Calculated properties

Q: What does ωB97X-D3(BJ) give for the product complex of the gas-phase protolysis MgCp2 + HCl → MgCpCl + CpH (singlet)?
A: The S_rel (298 K, 1 bar, separated reactants as zero) is -103.6 J/(mol K) and the net charge of the first reactant fragment from Hirshfeld population analysis is 0.33 e.

Q: What does ωB97X-D3(BJ) give for the product complex of the gas-phase protolysis Cu(P(CH3)3)(acac) + HCl → Cu(P(CH3)3)Cl + Hacac (singlet; Hacac: acetylacetone (enol), acac: acetylacetonate)?
A: The S_rel (298 K, 1 bar, separated reactants as zero) is -143.8 J/(mol K), the bond length d_O–H of the additional bond between the two reacting species is 1.59 angstrom, the MBO of the extra O–H bond between the two reactants is 0.18 and the net charge of the first reactant fragment from Hirshfeld population analysis is 0.33 e.